Calculations on S at a substitutional site neighboring interstitial Ni in Si (charge +1, spin 1/2, about C1 symmetry, nucleus: Si with 1 Ni at 2.28 Å and 3 Si at 2.31 to 2.34 Å, 2.28 Å from the atom with the most spin) with HSE06 yield a Voronoi spin population of the atom of 0.178 electrons, an integrated s spin density inside the atomic PAW sphere of 0.005 electrons, a PAW-sphere p spin population of the atom of 0.067 electrons and an atomic d spin population ρ_d (PAW sphere) of -0.001 electrons.

With HSE06, we obtain for F on the C site neighboring vanadium on the Si site in 4H-SiC (4H polytype, charge -1, spin 3/2, on the hexagonal site of Si and the quasi-cubic site of C, about Cs symmetry, nucleus: C with 4 Si at 1.88 to 1.93 Å, 3.45 Å from the atom with the most spin, mean of 2 alike) an A_iso(¹³C) of 12.0 MHz, a dipolar part of the ¹³C hyperfine interaction, (A∥ − A_iso)/2 of 1.48 MHz, a Voronoi spin population of the atom of 0.046 electrons, an integrated s spin density inside the atomic PAW sphere of 0.005 electrons and a PAW-sphere p spin population of the atom of 0.018 electrons.

Calculations on H interstitial near the Si(111) interface with Si₃N₄ (on the a-Si₃N₄ side, 0.6 Å from interface 1, bonds: 1 N at charge +1, 1 Si at charge -1) with r2SCAN (remark: one site in one model; one charge is only metastable; its rebonding leaves an atom further out short of a bond; the same calculation in HSE06 missed its lab check) yield a Fermi energy relative to the Si VBM at which charge states +1 and 0 are equally stable of 1.15 eV.

With r²SCAN on HSE06 geometries, we obtain for Al on the Ge site neighboring Al on the Ge site in rutile GeO₂ (P4₂/mnm) (charge -1, spin 1/2, about Cs symmetry, nucleus: O with 1 Ge at 1.97 Å and 2 Al at 1.97 to 2.01 Å, with the most spin) (remark: in a test radical the isotropic part was over 25% off the all-electron value) an isotropic hyperfine parameter a for ¹⁷O of -70.2 MHz and a ¹⁷O dipolar hyperfine coupling T (A∥ = a_iso + 2T) of -88.5 MHz.

With r²SCAN molecular dynamics, we obtain for the recoil ejection of F from the surface of F-modified Ge(100) (3.1 F atoms/nm² added to the clean p(2×2) buckled-dimer surface) (topmost F, bonded to 1 surface Ge atom, initial velocity along the outward normal, 1.28 nm² supercell, T = 0 K) (remark: not checked against measurements) an estimated outward kinetic energy of the ejected F atom after a recoil of 5.156 eV of 0.10 eV and an estimated outward kinetic energy of the ejected F atom after a recoil of 6.942 eV of 2.03 eV.

With optB88-vdW//rev-vdW-DF2, we obtain for the dissociation of adsorbed CHCCCHCHO into adsorbed CHCCCHCO and H on Ir(100) (remark: not checked against measurements) a surface reaction energy ΔE, each adsorbate in its own cell of -0.27 eV.

With DD-r²SCAN, we obtain for Zn on Ga's site next to interstitial Li in beta-Ga2O3 (C2/m) (in its lowest form at each charge) (remark: the supercell may bias an open shell's anisotropy; not checked against measurements) a sensitivity of the defect formation energy to biaxial tensile strain in the (001) plane, charge state +2, electron chemical potential at the VBM of -199 meV/% and a rate of change of formation energy with axial tensile strain, stress applied along [100] only, charge +2, electron chemical potential at the valence band maximum of -141 meV/%.

With HSE06 on r²SCAN+rVV10 geometries, we obtain for rutile TiO2 with 1 Lu for Ti and 1 F for O in 16 formula units (lowest arrangement found, stress-free, space group Cm) (remark: not checked against measurements; the rutile cell can't hold a distortion that may lower it; 4f levels left out) a calculated energy gap of 3.49 eV.

With r2SCAN, we obtain for the recoil ejection of Al(NH3) from the surface of AlN(0001) surface with NH₂ on 75 % of the outermost Al atoms and NH₃ on the remaining 25 % (whole Al(NH₃) group kicked along the outward surface normal, 3 Al–N bonds to the surface, group's Al atom 2.54 Å below the topmost atom, 1.00 nm² cell, 0 K) a mean length of its Al–N bonds with the surface prior to the kick of 1.87 angstrom, an intragroup Al-N bond length before the kick of 1.93 angstrom, a mean N–H bond distance within the group prior to the kick of 1.04 angstrom, a total QTAIM charge of the group prior to recoil of 2.34 e, a Bader charge on the kicked Al atom before the kick of 2.40 e and an average QTAIM charge of the N atoms directly bonded to it before the impulse of -2.39 e.

Calculations on N on C's site near the interface of nitrided SiO2 on the polar faces of 4H-SiC (1.4 Å into the 4H-SiC from interface 1, the Si face, (0001), of 4H-SiC against nitrided SiO2) with HISS (remark: one site in one model; the same calculation in HSE06 missed its lab check) yield a Fermi level above the 4H-SiC VBM at which charge states +1 and -1 have equal formation energy of 3.55 eV.

With harmonic transition-state theory on rev-vdW-DF2, we obtain for the SiHCl₃* → SiCl₃* + H* step on a NiSi(111) slab with Ni/Si termination and 1.3 iPr-amd per nm² already adsorbed (1.54 nm² cell, iPr-amd: N,N'-diisopropylacetamidinate) (remark: this method missed its lab check on clean surfaces' barriers; the layer rearranges into a higher form than its reference, and a lower one may exist; may be too fast, as any rise to the separated fragments isn't counted) a log10 of the forward rate constant in s⁻¹ at 200 °C of 6.6, a log10 of the forward rate constant in s⁻¹ at 300 °C of 7.5, a log10 of the forward rate constant in s⁻¹ at 400 °C of 8.2 and a log₁₀ of the reaction probability per gas-surface collision at 300 °C, without blocking by the layer of -4.7.

With HSE06 ΔSCF on r²SCAN geometries, we obtain for In on the Ga site neighboring O on the N site in GaN (charge +1, atom: O with 3 Ga at 2.00 to 2.02 Å and 1 In at 2.17 Å, part of the defect) (remark: such values missed their lab check) an O 1s core-level shift with respect to O_N in the +1 charge state of -0.07 eV.

With PBE0-D3(BJ)//ωB97X-D3(BJ), we obtain for the gas-phase dissociative ionization e⁻ + SiH2(NMe2)2 → SiH2(NMe2) + NMe2⁺ (rearranged) + 2 e⁻ (remark: not checked against measurements) a 0 K thermochemical threshold energy of 9.63 eV.

Calculations on the third transition state in the aqueous cleavage of the Si-H bond of SiH2(NH2)-H (a cluster model of hydrogen-rich nitride or polysilazane) by OH⁻ (3 further explicit waters, etchant at 1 mol/L, associative path; at this point: Si-O forms) with ωB97M-V/SMD//B3LYP-D4 yield a WBI of the Si–H bond to the leaving group of 0.84, a partial charge on the central Si from IAO population analysis of 1.00 e, an IAO atomic charge on the departing H atom of -0.24 e and a Wiberg bond index of the forming Si–O bond of 0.14.

With PBEsol on HSE06 geometries, we obtain for Ca on Y's site next to Hf on Y's site in cubic Y2O3 (Ia-3) (charge -1, spin 1/2, on the Y site with 6 O at a mean 2.28 Å and the Y site with 6 O at a mean 2.28 Å, about C1 symmetry, nucleus: O with 4 Y at 2.21 to 2.28 Å, 4.16 Å from the atom with the most spin) an isotropic hyperfine parameter a for ¹⁷O of -12.4 MHz, a ¹⁷O dipolar hyperfine coupling T (A∥ = a_iso + 2T) of -2.68 MHz, a ¹⁷O nuclear quadrupole coupling e²Qq/h of -0.84 MHz and a Voronoi spin population of the atom of 0.056 electrons.

Calculations on Mo on Ta's site in Ta4N5 (I4/m) with optB86b-vdW on r²SCAN geometries (remark: not checked against measurements) yield a Mo impurity formation energy, referenced to bulk Mo and bulk Ta of 1.73 eV.